According to DD-RSH-CAM with spin-orbit coupling, YScO2(O2) in Cm, monoclinic has a calculated E_g^dir − E_g (DD-RSH-CAM) of 0.20 eV.

At the DD-RSH-CAM with spin-orbit coupling level, beta-GaO(OH) in Pmn2_1, orthorhombic shows a calculated E_g^dir − E_g (DD-RSH-CAM) of 0.00 eV.